Compound; Space group; Functional; net magnetization [μB per atom]
ZnPbLi₂O₄; Pc; r2SCAN+rVV10; 0.00
BiMg; R3̄m; r2SCAN; 0.00
HeMg₁₂; P3̄1m; r2SCAN; 0.00
InSc₄AgS₈; F4̄3m; PBEsol; 0.00